Computed values

C10H16Br6In2P2 in Pm by r2SCAN+rVV10 shifted to the HSE06 gap → direct-transition absorption onset at α = 1 × 10⁴ cm⁻¹ 4.61 eV, calculated absorption threshold measured from the band-gap energy 0.08 eV, direct-transition absorption onset at α = 10 × 10⁴ cm⁻¹ 4.84 eV, α_dir(589 nm) 0.00 per μm, ideal PCE at 0.5 μm absorber thickness (direct transitions only) 0.0 %
Cl7Ga2K in Pna21 by r2SCAN+rVV10 shifted to the HSE06 gap → direct-transition absorption onset at α = 1 × 10⁴ cm⁻¹ 5.84 eV, calculated absorption threshold measured from the band-gap energy 0.03 eV, direct-transition absorption onset at α = 10 × 10⁴ cm⁻¹ 6.35 eV, α_dir(589 nm) 0.00 per μm, ideal PCE at 0.5 μm absorber thickness (direct transitions only) 0.0 %
CaO4Rh2 in Pnma by r2SCAN shifted to the HSE06 gap → direct-transition absorption onset at α = 1 × 10⁴ cm⁻¹ 3.10 eV, calculated absorption threshold measured from the band-gap energy 0.35 eV, direct-transition absorption onset at α = 10 × 10⁴ cm⁻¹ 3.28 eV, α_dir(589 nm) 0.00 per μm, ideal PCE at 0.5 μm absorber thickness (direct transitions only) 4.1 %
CuMg14O16Zn in Pmmm by r2SCAN shifted to the HSE06 gap → direct-transition absorption onset at α = 1 × 10⁴ cm⁻¹ 3.07 eV, calculated absorption threshold measured from the band-gap energy 0.01 eV, direct-transition absorption onset at α = 10 × 10⁴ cm⁻¹ 3.08 eV, α_dir(589 nm) 0.00 per μm, ideal PCE at 0.5 μm absorber thickness (direct transitions only) 2.6 %
FeF3·9H2O in R3 by r2SCAN+U+rVV10 shifted to the HSE06 gap → direct-transition absorption onset at α = 1 × 10⁴ cm⁻¹ 5.11 eV, calculated absorption threshold measured from the band-gap energy 0.38 eV, direct-transition absorption onset at α = 10 × 10⁴ cm⁻¹ 5.11 eV, α_dir(589 nm) 0.00 per μm, ideal PCE at 0.5 μm absorber thickness (direct transitions only) 0.0 %
BF3 in P21/c by r2SCAN+rVV10 shifted to the HSE06 gap → direct-transition absorption onset at α = 1 × 10⁴ cm⁻¹ 11.86 eV, calculated absorption threshold measured from the band-gap energy 0.94 eV, direct-transition absorption onset at α = 10 × 10⁴ cm⁻¹ 12.34 eV, α_dir(589 nm) 0.00 per μm, ideal PCE at 0.5 μm absorber thickness (direct transitions only) 0.0 %
C3H9N3O3 in P-1 by r2SCAN+rVV10 shifted to the HSE06 gap → direct-transition absorption onset at α = 1 × 10⁴ cm⁻¹ 6.32 eV, calculated absorption threshold measured from the band-gap energy 0.69 eV, direct-transition absorption onset at α = 10 × 10⁴ cm⁻¹ 6.41 eV, α_dir(589 nm) 0.00 per μm, ideal PCE at 0.5 μm absorber thickness (direct transitions only) 0.0 %
C4H16CaCl2N8O4 in P21/c by r2SCAN+rVV10 shifted to the HSE06 gap → direct-transition absorption onset at α = 1 × 10⁴ cm⁻¹ 7.05 eV, calculated absorption threshold measured from the band-gap energy 0.17 eV, direct-transition absorption onset at α = 10 × 10⁴ cm⁻¹ 7.20 eV, α_dir(589 nm) 0.00 per μm, ideal PCE at 0.5 μm absorber thickness (direct transitions only) 0.0 %
CaCs2Nb2O7 in I4/mmm by r2SCAN shifted to the HSE06 gap → direct-transition absorption onset at α = 1 × 10⁴ cm⁻¹ 4.09 eV, calculated absorption threshold measured from the band-gap energy 1.20 eV, direct-transition absorption onset at α = 10 × 10⁴ cm⁻¹ 4.73 eV, α_dir(589 nm) 0.00 per μm, ideal PCE at 0.5 μm absorber thickness (direct transitions only) 0.0 %
C9H10O2 in P21 by r2SCAN+rVV10 shifted to the HSE06 gap → direct-transition absorption onset at α = 1 × 10⁴ cm⁻¹ 5.10 eV, calculated absorption threshold measured from the band-gap energy 0.01 eV, direct-transition absorption onset at α = 10 × 10⁴ cm⁻¹ 5.25 eV, α_dir(589 nm) 0.00 per μm, ideal PCE at 0.5 μm absorber thickness (direct transitions only) 0.0 %
CCoNa2O7S in P21 by r2SCAN+U shifted to the HSE06 gap → direct-transition absorption onset at α = 1 × 10⁴ cm⁻¹ 5.12 eV, calculated absorption threshold measured from the band-gap energy 0.57 eV, direct-transition absorption onset at α = 10 × 10⁴ cm⁻¹ 6.05 eV, α_dir(589 nm) 0.00 per μm, ideal PCE at 0.5 μm absorber thickness (direct transitions only) 0.0 %
F6KNa2V in P21/c by r2SCAN+U shifted to the HSE06 gap → direct-transition absorption onset at α = 1 × 10⁴ cm⁻¹ 7.40 eV, calculated absorption threshold measured from the band-gap energy 3.72 eV, direct-transition absorption onset at α = 10 × 10⁴ cm⁻¹ 7.61 eV, α_dir(589 nm) 0.00 per μm, ideal PCE at 0.5 μm absorber thickness (direct transitions only) 0.1 %